First-principles data

diamond cubic Si (Fd-3m), interstitial Fe next to interstitial H, charge 0, spin 3/2, about Cs symmetry, nucleus: Si with 1 H at 1.58 Å, 3 Si at 2.32 to 2.39 Å and 1 Fe at 2.39 Å, 2.39 Å from the atom with the most spin | hybrid DFT (HSE06) (remark: the isotropic part lacks core polarization) | isotropic ²⁹Si hyperfine coupling a -8.30 MHz | axial ²⁹Si hyperfine coupling b (A∥ = a + 2b) -1.84 MHz
4H-SiC (P63mc), As on Si's site next to a vacancy of C, 4H polytype, charge +2, spin 1/2, on the hexagonal site of C and the hexagonal site of Si, about C3v symmetry, nucleus: Si with 4 C at 1.88 to 1.91 Å, 6.16 Å from the atom with the most spin, mean of 3 alike | r²SCAN on HSE06 geometries (remark: the isotropic part lacks core polarization) | isotropic ²⁹Si hyperfine coupling a -10.8 MHz | axial ²⁹Si hyperfine coupling b (A∥ = a + 2b) -1.03 MHz
beta-Si3N4 (P6_3/m), Sn_Si defect, charge -1, spin 1/2, about Cs symmetry, nucleus: Si with 4 N at 1.67 to 1.76 Å, 3.02 Å from the atom with the most spin, mean of 2 alike | hybrid DFT (HSE06) (remark: this charge is never the stable one; the isotropic part lacks core polarization) | isotropic ²⁹Si hyperfine coupling a 4.50 MHz | axial ²⁹Si hyperfine coupling b (A∥ = a + 2b) -1.15 MHz